Relaxed structures from a DFT study of Mg on Si's site at the perfect screw dislocation in Si (Fd-3m)

They can include metastable forms and reference structures, such as a clean host or a free molecule. Learned potentials proposed many of the starting structures, and made any amorphous part.

The defect in the dipole's cell (MgSi575, charge -2, net moment 0.1 μB), relaxed in r2SCAN:
576
Lattice="20.3435 -18.8596 1.9249 19.8426 18.8596 -1.9245 0 0 15.3992" pbc="T T T"
Si 28.891 9.813 -0.949
Si 13.284 8.969 -0.692
Si 26.654 9.08 -0.729
Si 13.281 6.614 -0.628
Si 15.505 9.774 -0.551
Si 24.412 13.009 -0.569
Si 17.764 5.876 -0.461
Si 24.436 5.93 -0.53
Si 19.973 9.039 -0.491
Si 22.196 9.844 -0.532
Si 15.502 12.131 -0.514
Si 22.189 12.202 -0.479
Si 19.982 6.683 -0.45
Si 17.721 12.933 -0.439
Si 17.792 3.522 -0.323
Si 17.7 15.29 -0.305
Si 19.911 16.104 -0.284
Si 13.57 -0.453 0.047
Si 15.735 0.364 -0.031
Si 39.045 0.379 0.027
Si 19.846 18.456 -0.032
Si 5.596 0.443 0.085
Si 28.797 0.503 0.333
Si 13.505 -2.812 0.358
Si 26.737 -2.709 0.414
Si 5.487 2.789 0.359
Si 34.519 3.461 0.403
Si 32.301 2.632 0.532
Si 11.321 -3.701 0.644
Si 7.718 3.514 0.606
Si 11.307 -6.02 0.72
Si 7.713 5.89 0.697
Si 29.136 -6.68 0.803
Si 30.016 6.663 0.855
Si 30.023 9.023 0.926
Si 9.056 -6.687 1.047
Si 9.927 6.663 1.041
Si 9.928 9.029 0.955
Si 31.37 -5.956 1.139
Si 31.303 -3.64 1.218
Si 27.746 3.691 1.248
Si 27.76 6.008 1.171
Si 12.163 9.777 1.19
Si 25.546 9.85 1.246
Si 12.204 2.68 1.346
Si 14.41 5.845 1.343
Si 25.545 12.214 1.306
Si 6.764 -2.664 1.382
Si 16.633 6.647 1.438
Si 23.324 6.707 1.408
Si 16.626 9.004 1.391
Si 23.318 9.064 1.377
Si 18.847 9.807 1.434
Si 14.382 12.915 1.401
Si 4.546 -3.487 1.506
Si 25.564 2.797 1.526
Si 14.426 3.487 1.489
Si 21.105 5.903 1.483
Si 18.838 12.162 1.48
Si 21.056 12.968 1.469
Si 33.522 -2.843 1.566
Si 10.285 -0.548 1.603
Si 18.916 2.735 1.635
Si 21.128 3.547 1.614
Si 21.029 15.322 1.612
Si 25.503 0.442 1.839
Si 33.423 -0.494 1.873
Si 23.339 -0.38 1.907
Si 35.66 0.337 1.943
Si 2.194 0.417 1.914
Si 12.405 0.355 1.881
Si 18.988 0.385 1.901
Si 16.781 -0.431 1.951
Si 6.676 -0.338 2.031
Si 19.153 -16.128 2.189
Si 21.364 -15.311 2.206
Si 21.284 -3.536 2.199
Si 16.831 -2.785 2.181
Si 23.498 -2.724 2.234
Si 21.344 -12.957 2.334
Si 19.091 -6.701 2.333
Si 21.309 -5.892 2.338
Si 14.62 -3.59 2.288
Si 27.859 -3.509 2.332
Si 35.649 2.691 2.278
Si 4.362 3.581 2.285
Si 16.879 -12.224 2.378
Si 23.561 -12.153 2.405
Si 16.875 -9.865 2.425
Si 23.558 -9.799 2.43
Si 19.097 -9.058 2.379
Si 14.632 -5.945 2.419
Si 14.656 -13.033 2.473
Si 25.785 -6.644 2.492
Si 10.155 -2.773 2.511
Si 12.414 -9.092 2.626
Si 25.774 -8.993 2.565
Si 12.417 -6.743 2.631
Si 27.998 -5.84 2.639
Si 31.153 3.467 2.575
Si 8.813 2.87 2.652
Si 31.153 5.834 2.705
Si 8.71 0.564 2.931
Si 28.803 0.566 2.886
Si 28.894 9.823 2.905
Si 7.935 -5.869 3.039
Si 11.06 5.856 3.034
Si 32.507 -6.731 3.104
Si 28.892 2.876 3.087
Si 26.663 9.068 3.149
Si 7.947 -3.499 3.157
Mg 30.114 -2.62 3.233
Si 11.061 3.488 3.178
Si 13.285 6.64 3.225
Si 26.664 6.711 3.163
Si 13.278 9.001 3.162
Si 24.44 5.928 3.331
Si 15.506 9.783 3.301
Si 22.192 9.838 3.316
Si 15.5 12.14 3.337
Si 24.409 12.999 3.269
Si 17.757 5.869 3.385
Si 19.977 6.676 3.397
Si 19.971 9.033 3.358
Si 22.187 12.195 3.367
Si 17.719 12.941 3.415
Si 34.711 -3.59 3.468
Si 3.394 -2.718 3.488
Si 15.564 2.697 3.47
Si 17.781 3.512 3.522
Si 24.459 3.574 3.455
Si 36.924 -2.789 3.562
Si 22.248 2.764 3.559
Si 17.698 15.298 3.552
Si 19.908 16.108 3.572
Si 26.76 -0.345 3.706
Si 3.241 -0.377 3.827
Si 36.865 -0.435 3.806
Si 15.605 0.355 3.826
Si 22.297 0.413 3.824
Si 39.073 0.383 3.847
Si 19.83 18.459 3.84
Si 13.38 -0.46 3.928
Si 20.105 -0.403 3.853
Si 5.406 0.439 3.901
Si 32.471 0.37 3.933
Si 22.496 -16.091 4.104
Si 18.024 -15.354 4.146
Si 17.952 -3.57 4.119
Si 20.163 -2.755 4.094
Si 24.668 -3.478 4.222
Si 13.489 -2.804 4.206
Si 5.473 2.799 4.209
Si 18.005 -12.994 4.281
Si 24.693 -12.924 4.332
Si 20.225 -12.181 4.268
Si 20.224 -9.822 4.306
Si 22.446 -9.014 4.342
Si 15.756 -6.728 4.331
Si 22.448 -6.653 4.286
Si 17.974 -5.925 4.252
Si 26.904 -2.68 4.259
Si 34.533 3.509 4.259
Si 13.538 -12.245 4.442
Si 15.757 -9.085 4.366
Si 24.673 -5.842 4.375
Si 30.333 -0.339 4.424
Si 32.325 2.694 4.409
Si 26.917 -12.137 4.5
Si 13.538 -9.892 4.504
Si 26.923 -9.779 4.505
Si 11.258 -3.527 4.458
Si 7.658 3.69 4.491
Si 29.164 -6.63 4.643
Si 11.265 -5.903 4.556
Si 7.674 6.01 4.562
Si 29.151 -9 4.741
Si 30.021 6.642 4.697
Si 9.933 9.045 4.8
Si 30.019 9.007 4.77
Si 9.05 -6.672 4.905
Si 9.924 6.684 4.882
Si 31.417 -5.953 5.012
Si 27.804 5.875 5.042
Si 31.546 -3.631 5.149
Si 27.815 3.502 5.143
Si 12.166 9.783 5.066
Si 25.532 9.87 5.092
Si 6.771 -2.695 5.201
Si 12.213 2.649 5.222
Si 14.409 5.832 5.188
Si 16.627 9 5.238
Si 23.313 9.065 5.227
Si 25.531 12.224 5.158
Si 4.551 -3.503 5.343
Si 14.433 3.47 5.341
Si 21.097 5.904 5.331
Si 16.632 6.641 5.288
Si 23.315 6.707 5.258
Si 18.85 9.806 5.283
Si 18.845 12.164 5.327
Si 14.383 12.921 5.258
Si 21.065 12.972 5.317
Si 33.682 -2.801 5.45
Si 25.583 2.776 5.379
Si 8.69 0.534 5.452
Si 18.907 2.735 5.48
Si 21.12 3.549 5.459
Si 21.043 15.329 5.458
Si 6.571 -0.371 5.734
Si 33.667 -0.439 5.745
Si 18.968 0.383 5.723
Si 25.692 0.432 5.655
Si 16.779 -0.437 5.752
Si 23.465 -0.376 5.756
Si 2.194 0.416 5.812
Si 35.83 0.371 5.795
Si 12.3 0.324 5.874
Si 19.164 -16.125 6.033
Si 21.291 -3.529 6.05
Si 16.824 -2.788 6.019
Si 21.376 -15.313 6.051
Si 14.614 -3.596 6.131
Si 23.509 -2.72 6.086
Si 35.681 2.713 6.117
Si 4.358 3.578 6.14
Si 21.357 -12.956 6.18
Si 16.89 -12.203 6.23
Si 19.104 -9.045 6.23
Si 19.098 -6.69 6.186
Si 21.318 -5.884 6.188
Si 14.672 -13 6.333
Si 23.576 -12.148 6.253
Si 16.884 -9.849 6.276
Si 23.575 -9.791 6.28
Si 25.803 -6.64 6.336
Si 14.63 -5.951 6.259
Si 28.055 -3.483 6.338
Si 12.406 -9.093 6.448
Si 25.803 -9.004 6.408
Si 12.407 -6.736 6.433
Si 8.821 2.757 6.357
Si 31.134 3.471 6.449
Si 28.032 -5.847 6.512
Si 10.161 -2.883 6.503
Si 31.138 5.841 6.566
Si 28.89 9.81 6.748
Si 10.266 -0.577 6.779
Si 30.375 -0.533 6.813
Si 7.918 -5.865 6.896
Si 30.302 -2.862 6.934
Si 11.043 5.851 6.873
Si 32.499 -6.722 6.987
Si 7.915 -3.499 7.034
Si 11.029 3.483 6.997
Si 26.652 6.721 6.964
Si 13.288 8.96 7.004
Si 26.655 9.07 6.971
Si 28.921 2.75 7.093
Si 13.283 6.607 7.071
Si 15.506 9.772 7.149
Si 24.413 13.008 7.13
Si 17.763 5.875 7.237
Si 24.438 5.921 7.17
Si 19.982 6.681 7.249
Si 19.975 9.038 7.208
Si 22.196 9.845 7.168
Si 15.503 12.13 7.183
Si 22.19 12.204 7.221
Si 3.417 -2.72 7.33
Si 15.581 2.702 7.326
Si 24.452 3.565 7.296
Si 17.724 12.933 7.263
Si 34.769 -3.584 7.354
Si 36.962 -2.78 7.447
Si 22.238 2.763 7.4
Si 17.791 3.521 7.375
Si 17.728 15.289 7.415
Si 19.931 16.106 7.427
Si 32.424 0.338 7.641
Si 22.285 0.409 7.626
Si 13.568 -0.455 7.745
Si 3.371 -0.376 7.685
Si 20.078 -0.405 7.678
Si 26.674 -0.37 7.704
Si 36.881 -0.429 7.704
Si 15.733 0.361 7.664
Si 39.067 0.391 7.723
Si 19.854 18.458 7.669
Si 5.595 0.443 7.782
Si 20.15 -2.756 7.935
Si 22.49 -16.089 7.965
Si 18.046 -15.333 7.993
Si 17.939 -3.565 7.966
Si 18.019 -12.979 8.129
Si 20.236 -12.174 8.113
Si 22.445 -6.659 8.135
Si 17.965 -5.921 8.1
Si 24.657 -3.5 8.063
Si 13.499 -2.814 8.054
Si 28.773 0.554 8.077
Si 5.486 2.788 8.057
Si 34.532 3.48 8.103
Si 24.693 -12.925 8.19
Si 20.229 -9.819 8.152
Si 15.752 -9.082 8.216
Si 22.45 -9.015 8.189
Si 15.746 -6.725 8.182
Si 24.669 -5.858 8.22
Si 26.887 -2.699 8.176
Si 32.316 2.663 8.24
Si 13.527 -12.23 8.296
Si 11.316 -3.704 8.341
Si 7.718 3.511 8.304
Si 26.909 -12.124 8.398
Si 13.524 -9.866 8.353
Si 26.916 -9.772 8.384
Si 11.305 -6.023 8.419
Si 7.713 5.886 8.396
Si 29.154 -6.66 8.511
Si 29.152 -9.024 8.601
Si 30.015 6.666 8.554
Si 30.021 9.025 8.626
Si 9.054 -6.69 8.745
Si 9.928 6.655 8.739
Si 9.928 9.018 8.655
Si 31.369 -5.893 8.872
Si 27.761 6.004 8.879
Si 12.166 9.758 8.882
Si 25.547 9.848 8.944
Si 31.354 -3.517 8.974
Si 12.203 2.678 9.043
Si 27.752 3.685 8.956
Si 14.413 5.832 9.038
Si 25.546 12.213 9.005
Si 6.764 -2.665 9.08
Si 16.632 6.644 9.137
Si 23.324 6.706 9.105
Si 16.627 9.002 9.09
Si 23.319 9.063 9.075
Si 18.849 9.804 9.134
Si 14.381 12.91 9.099
Si 4.547 -3.488 9.206
Si 25.566 2.791 9.229
Si 14.427 3.478 9.187
Si 21.103 5.903 9.181
Si 18.839 12.159 9.18
Si 21.057 12.969 9.17
Si 33.591 -2.804 9.254
Si 10.284 -0.55 9.302
Si 18.913 2.734 9.334
Si 21.125 3.546 9.311
Si 21.04 15.323 9.32
Si 25.498 0.43 9.536
Si 33.499 -0.459 9.565
Si 16.777 -0.432 9.649
Si 23.332 -0.382 9.608
Si 2.2 0.418 9.614
Si 12.404 0.354 9.579
Si 18.984 0.384 9.597
Si 35.716 0.359 9.64
Si 6.673 -0.339 9.73
Si 19.162 -16.117 9.889
Si 21.372 -15.302 9.906
Si 21.278 -3.539 9.888
Si 16.819 -2.785 9.874
Si 23.492 -2.726 9.924
Si 21.352 -12.947 10.033
Si 19.089 -6.699 10.03
Si 21.307 -5.893 10.034
Si 14.611 -3.591 9.984
Si 35.66 2.705 9.979
Si 4.362 3.577 9.985
Si 16.885 -12.216 10.077
Si 23.57 -12.144 10.104
Si 16.878 -9.859 10.124
Si 23.57 -9.786 10.131
Si 19.099 -9.055 10.077
Si 14.629 -5.946 10.118
Si 14.663 -13.019 10.173
Si 25.794 -6.622 10.195
Si 28.043 -3.487 10.236
Si 10.155 -2.774 10.211
Si 12.412 -9.092 10.326
Si 25.79 -8.978 10.265
Si 12.415 -6.743 10.331
Si 31.153 3.483 10.278
Si 28.032 -5.857 10.374
Si 8.813 2.867 10.351
Si 31.15 5.847 10.408
Si 8.709 0.561 10.63
Si 28.783 0.57 10.561
Si 28.893 9.825 10.606
Si 7.936 -5.869 10.738
Si 11.059 5.848 10.733
Si 32.509 -6.75 10.795
Si 28.901 2.878 10.809
Si 13.285 8.977 10.849
Si 7.947 -3.499 10.856
Si 30.251 -2.769 10.909
Si 11.061 3.483 10.876
Si 13.289 6.621 10.919
Si 26.662 6.715 10.865
Si 26.662 9.072 10.85
Si 24.438 5.932 11.028
Si 15.504 9.78 11
Si 22.193 9.838 11.015
Si 15.495 12.138 11.04
Si 24.41 13 10.968
Si 17.756 5.868 11.084
Si 19.977 6.676 11.095
Si 19.971 9.032 11.057
Si 22.189 12.195 11.067
Si 17.716 12.938 11.113
Si 34.712 -3.595 11.172
Si 3.403 -2.717 11.191
Si 15.563 2.695 11.171
Si 17.779 3.511 11.221
Si 24.454 3.577 11.15
Si 36.927 -2.789 11.27
Si 22.242 2.768 11.257
Si 17.695 15.293 11.257
Si 19.907 16.106 11.274
Si 26.746 -0.338 11.423
Si 3.241 -0.378 11.53
Si 20.096 -0.402 11.549
Si 36.882 -0.435 11.511
Si 15.604 0.354 11.527
Si 22.286 0.418 11.521
Si 19.829 18.455 11.548
Si 13.379 -0.46 11.628
Si 5.406 0.437 11.603
Si 32.492 0.35 11.596
Si 39.086 0.383 11.552
Si 22.496 -16.091 11.805
Si 18.033 -15.344 11.848
Si 17.936 -3.571 11.809
Si 20.141 -2.757 11.775
Si 17.97 -5.926 11.949
Si 24.625 -3.488 11.911
Si 13.489 -2.804 11.907
Si 30.37 -0.558 11.862
Si 5.472 2.796 11.91
Si 18.009 -12.987 11.981
Si 24.689 -12.929 12.032
Si 20.228 -12.179 11.967
Si 20.222 -9.822 12.004
Si 22.444 -9.017 12.042
Si 15.753 -6.729 12.03
Si 22.435 -6.658 11.984
Si 26.847 -2.675 12.015
Si 34.518 3.483 11.964
Si 13.538 -12.243 12.143
Si 15.756 -9.085 12.065
Si 24.656 -5.85 12.074
Si 32.295 2.677 12.112
Si 26.912 -12.149 12.199
Si 13.538 -9.89 12.205
Si 26.912 -9.794 12.207
Si 11.258 -3.527 12.159
Si 7.657 3.684 12.19
Si 11.265 -5.902 12.257
Si 7.67 6.002 12.261
Si 29.142 -9.043 12.449
Si 29.146 -6.685 12.368
Si 30.018 6.649 12.4
Si 9.929 9.021 12.506
Si 30.019 9.012 12.471
Si 9.051 -6.67 12.605
Si 9.922 6.666 12.584
Si 31.4 -6.027 12.705
Si 27.8 5.886 12.747
Si 12.168 9.747 12.745
Si 31.397 -3.705 12.765
Si 25.53 9.876 12.791
Si 6.776 -2.695 12.903
Si 12.214 2.65 12.923
Si 27.811 3.512 12.853
Si 14.409 5.832 12.89
Si 16.626 8.999 12.938
Si 23.312 9.067 12.926
Si 25.531 12.228 12.858
Si 4.557 -3.502 13.045
Si 14.434 3.47 13.043
Si 21.096 5.907 13.03
Si 16.632 6.64 12.988
Si 23.314 6.711 12.956
Si 18.849 9.805 12.981
Si 18.843 12.162 13.026
Si 14.373 12.914 12.961
Si 21.064 12.97 13.016
Si 33.585 -2.823 13.101
Si 25.574 2.792 13.079
Si 8.691 0.534 13.153
Si 18.906 2.737 13.179
Si 21.117 3.553 13.159
Si 21.042 15.328 13.158
Si 33.652 -0.465 13.428
Si 6.573 -0.371 13.435
Si 18.966 0.384 13.424
Si 25.675 0.451 13.365
Si 16.777 -0.436 13.453
Si 23.448 -0.369 13.451
Si 2.193 0.413 13.515
Si 35.819 0.352 13.491
Si 12.302 0.324 13.575
Si 19.166 -16.126 13.735
Si 21.249 -3.534 13.727
Si 16.825 -2.787 13.72
Si 21.377 -15.315 13.752
Si 14.615 -3.595 13.832
Si 23.447 -2.716 13.756
Si 35.672 2.695 13.82
Si 4.356 3.573 13.84
Si 21.353 -12.959 13.881
Si 16.882 -12.215 13.93
Si 19.096 -9.053 13.929
Si 19.088 -6.697 13.884
Si 21.305 -5.89 13.886
Si 14.66 -13.019 14.033
Si 23.572 -12.155 13.954
Si 16.876 -9.858 13.976
Si 23.565 -9.799 13.981
Si 25.778 -6.655 14.034
Si 14.631 -5.95 13.96
Si 27.989 -3.503 14.047
Si 12.407 -9.091 14.149
Si 25.791 -9.017 14.109
Si 12.408 -6.734 14.134
Si 8.822 2.758 14.058
Si 28.001 -5.87 14.214
Si 10.165 -2.882 14.206
Si 31.12 3.468 14.154
Si 31.134 5.84 14.265
Si 30.355 -0.614 14.385
Si 10.267 -0.576 14.48
Si 7.919 -5.863 14.597
Si 30.244 -2.929 14.607
Si 11.043 5.85 14.578
Si 32.509 -6.773 14.679
Si 7.919 -3.498 14.737
Si 11.03 3.482 14.7
Si 26.649 6.735 14.664
Si 28.913 2.732 14.798
Si 34.687 -3.588 15.041
Si 3.417 -2.72 15.03
Si 15.581 2.705 15.029
Si 24.448 3.577 14.998
Si 36.905 -2.791 15.123
Si 22.237 2.769 15.098
Si 32.38 0.297 15.306
Si 22.283 0.417 15.331
Si 3.372 -0.376 15.387
Si 20.078 -0.402 15.379
Si 26.659 -0.364 15.399
Si 36.851 -0.442 15.412
Si 20.154 -2.753 15.638
Si 22.488 -16.093 15.666
Si 18.038 -15.344 15.692
Si 17.943 -3.565 15.668
Si 24.555 -3.515 15.717
Si 18.011 -12.99 15.828
Si 20.228 -12.183 15.814
Si 22.431 -6.669 15.834
Si 17.965 -5.922 15.802
Si 24.688 -12.932 15.891
Si 20.219 -9.828 15.852
Si 15.751 -9.085 15.917
Si 22.438 -9.025 15.889
Si 15.746 -6.727 15.883
Si 24.649 -5.87 15.919
Si 13.523 -12.237 15.996
Si 26.903 -12.132 16.096
Si 13.523 -9.871 16.053
Si 26.905 -9.784 16.085
Si 29.139 -9.037 16.299
